DFT results

an adatom of O on free-standing monolayer MoS2 (2H) under 4% biaxial tension | r²SCAN+rVV10 (remark: not checked against measurements) | neutral defect formation energy referenced to O2 gas: -0.66 eV
vacant sulfur site in free-standing monolayer WS2 (2H polytype) with both in-plane lattice constants expanded by 2% | r²SCAN+rVV10 (remark: not checked against measurements) | formation enthalpy of the neutral defect relative to α-S: 3.44 eV | E_form of the neutral defect, W-rich: 2.19 eV | E_form of the neutral defect, S-rich: 3.44 eV
N on Se's site beside N on Se's site across the layer in free-standing monolayer 2H-WSe2 | rev-vdW-DF2 (remark: a lower bound, as the guest's own compounds aren't counted; not checked against measurements) | formation energy at q = 0 under tungsten-rich conditions with N2 gas as the nitrogen source: 0.85 eV | formation energy at q = 0 under selenium-rich conditions with N2 gas as the nitrogen source: 2.33 eV
Pt substituting for Se in free-standing monolayer 2H-MoSe2 | r²SCAN+rVV10 (remark: not checked against measurements) | formation energy when neutral (from fcc Pt and solid Se): 3.01 eV
single Ti atom adsorbed on a suspended h-BN monolayer | HSE06 (remark: not checked against measurements) | E_f (q = 0) vs. hcp Ti: 3.74 eV
Sn-substitutional Be in freestanding ML 1T-SnS2 | rev-vdW-DF2 (remark: not checked against measurements) | formation energy when neutral (from hcp Be and α-Sn): 0.71 eV
C-for-S substitution in a freestanding monolayer of GaS | HSE06 (remark: a lower bound, as the guest's own compounds aren't counted; not checked against measurements) | ΔH_f of the neutral defect, Ga-rich, C referenced to graphite: 2.93 eV | ΔH_f of the neutral defect, S-rich, C referenced to graphite: 4.48 eV
Te vacancy filled by CH in a freestanding 2H-MoTe2 monolayer | r²SCAN+rVV10 (remark: a carrier spreads over the cell; a lower bound, as the guest's own compounds aren't counted; not checked against measurements) | formation energy of the defect in its neutral state, Mo-rich, with C from graphite and H from H2 gas: 1.56 eV | formation energy of the defect in its neutral state, Te-rich, with C from graphite and H from H2 gas: 1.89 eV
Se-substitutional Sn in freestanding ML 1T-SnSe2 | rev-vdW-DF2 (remark: depends on the cell's size; not checked against measurements) | formation energy when neutral (from α-Sn and solid Se): 0.55 eV | E_form of the neutral defect, Sn-rich: 0.15 eV | E_form of the neutral defect, Se-rich: 1.36 eV
Os on Pt's site in free-standing monolayer 1T-PtSe2 | r²SCAN+rVV10 (remark: not checked against measurements) | formation energy when neutral (from hcp Os and fcc Pt): 1.86 eV
Cl adsorbed on free-standing monolayer 1T-HfS2 | r²SCAN+rVV10 (remark: not checked against measurements) | neutral defect formation energy referenced to Cl2 gas: 0.55 eV